r2SCAN run on HfO₈Ti₃ (P-1), T/K = 300 finished: κ_ph = 3.8 W/(m K), lattice contribution to thermal conductivity in the isotopically pure limit = 3.8 W/(m K), lattice contribution to the thermal conductivity with 100 nm grains = 3.3 W/(m K), lattice heat diffusivity = 1.3 mm²/s, isochoric heat capacity Cv = 2.96 MJ/(m³ K), heat-capacity-weighted anharmonic linewidth-to-frequency ratio in percent = 3.0
r2SCAN+U run on NiO₇P₂ (P2₁), T/K = 300 finished: a-axis lattice thermal conductivity = 6.6 W/(m K), lattice thermal conductivity along the b axis = 3.9 W/(m K), lattice part of the thermal conductivity along c = 4.2 W/(m K)